First-principles data

Task: estimate the r²SCAN result for cubic caesium lead bromide.
Answer: clamped-ion permittivity ε∞ computed with the r2SCAN functional 4.28

Task: estimate the r²SCAN result for chalcopyrite CGSe (space group I-42d).
Answer: clamped-ion permittivity ε∞ computed with the r2SCAN functional 9.44
Experimentally, it has an electronic permittivity of 7.3 (chalcopyrite, from refractive index squared).

Q: What does r²SCAN give for LiCuO (space group I4/mmm)?
A: The clamped-ion permittivity ε∞ computed with the r2SCAN functional is 5.47.

Task: estimate the r²SCAN result for Al3B2P5O20 (space group C2).
Answer: clamped-ion permittivity ε∞ computed with the r2SCAN functional 2.27

Q: What does r²SCAN give for CaAlBO₄ (space group Pnma)?
A: The clamped-ion permittivity ε∞ computed with the r2SCAN functional is 2.94.

Q: What does r²SCAN give for HfMoO₄(TeO₃) (space group P-1)?
A: The clamped-ion permittivity ε∞ computed with the r2SCAN functional is 3.54.

Task: estimate the r²SCAN result for CsCuSe₄ (space group P2₁).
Answer: clamped-ion permittivity ε∞ computed with the r2SCAN functional 6.41

Q: What does r²SCAN give for Na2LiPO4 (space group Cmc21)?
A: The clamped-ion permittivity ε∞ computed with the r2SCAN functional is 2.27.

Task: estimate the r²SCAN result for LiCuAl2Se4 (space group I-4).
Answer: clamped-ion permittivity ε∞ computed with the r2SCAN functional 5.66

Task: estimate the r²SCAN result for Na₂CuAlAs₂ (space group Pccm).
Answer: clamped-ion permittivity ε∞ computed with the r2SCAN functional 8.84

Q: What does r²SCAN give for Sr2Lu2Hg3O8 (space group R-3m)?
A: The clamped-ion permittivity ε∞ computed with the r2SCAN functional is 3.95.

Task: estimate the r²SCAN result for zircon-type lanthanum(III) phosphate.
Answer: clamped-ion permittivity ε∞ computed with the r2SCAN functional 3.18

Task: estimate the r²SCAN result for palladium phosphide sulfide (space group Pbcn).
Answer: clamped-ion permittivity ε∞ computed with the r2SCAN functional 12.15

Task: estimate the r²SCAN result for Rb6Te2O9 (space group C2/c).
Answer: clamped-ion permittivity ε∞ computed with the r2SCAN functional 2.66

Q: What does r²SCAN give for Mg₃SiO₄F₂ (space group Pnma)?
A: The clamped-ion permittivity ε∞ computed with the r2SCAN functional is 2.46.

Q: What does r²SCAN give for LiCuS (space group Pnma)?
A: The clamped-ion permittivity ε∞ computed with the r2SCAN functional is 5.97.

Q: What does r²SCAN give for Na₄LiF₅ (space group Immm)?
A: The clamped-ion permittivity ε∞ computed with the r2SCAN functional is 1.84.

Q: What does r²SCAN give for BePO2F3 (space group Ima2)?
A: The clamped-ion permittivity ε∞ computed with the r2SCAN functional is 1.86.

Task: estimate the r²SCAN result for CsAu₃Se₂ (space group P-3m1).
Answer: clamped-ion permittivity ε∞ computed with the r2SCAN functional 5.61

Q: What does r²SCAN give for Cs₂TlBiF₆ (space group Fm-3m)?
A: The clamped-ion permittivity ε∞ computed with the r2SCAN functional is 2.74.

Q: What does r²SCAN give for Sc2(BO3)F3 (space group R32)?
A: The clamped-ion permittivity ε∞ computed with the r2SCAN functional is 2.98.

Q: What does r²SCAN give for LiMgCl3 (space group R-3)?
A: The clamped-ion permittivity ε∞ computed with the r2SCAN functional is 2.81.

Q: What does r²SCAN give for hexagonal perovskite rubidium magnesium hydride?
A: The clamped-ion permittivity ε∞ computed with the r2SCAN functional is 3.29.

Task: estimate the r²SCAN result for Li₄ZrTiO₆ (space group C2).
Answer: clamped-ion permittivity ε∞ computed with the r2SCAN functional 4.00